Computed values

When a surface Ga atom (bonded to 3 O, and to 2 F of the adsorbate; 0.1 Å above the adsorbate-free surface's top heavy atom) beside reacted MoF6 (split into F4Mo (on Ga and O) and 2 × F (on Ga)) on bare β-Ga2O3(010) (coverage 0.73 per nm²) is calculated with r2SCAN ΔSCF on r2SCAN+rVV10 geometries (remark: its lab check passed, but had no case like this; the surface is metastable, as it has a lower form; other products may be lower), the E<sub>B</sub>(Ga 2p3/2) − E<sub>B</sub>(substrate Ga 2p3/2) is 0.97 eV, the Ga 2p3/2 CLS in the initial-state approximation, relative to the substrate peak is 0.65 eV and the final-state (screening) contribution to the Ga 2p3/2 binding energy shift from the substrate line is 0.32 eV.